Simulation summary

compound	symmetry	theory	formation energy [eV per atom]
Th2NiAs2Po4	Amm2	r2SCAN+rVV10	-0.80
Ba₆Bi₅Sb₄	Immm	r2SCAN+rVV10	-1.00
Ca3Zn2Ga2	Immm	r²SCAN	-0.43
Cu3TaPdTe4	P-43m	r²SCAN	-0.19